Computed values

When an O vacancy with added 2 F near the interface of SiO2 on Si(001) (model 2) (0.8 Å into the Si from interface 1) is calculated with DFT-r2SCAN (remark: one site in one model; shallow levels aren't counted), the stable charge across the gap of Si is 0.00 e.

When an O vacancy with added NH near the interface of HfO2/SiO2 on Si(001) (0.1 Å into the amorphous SiO2 from interface 1, the upper (001) face of Si against SiO2) is calculated with HISS (remark: one site in one model; shallow levels aren't counted), the stable charge across the gap of Si is 0.00 e.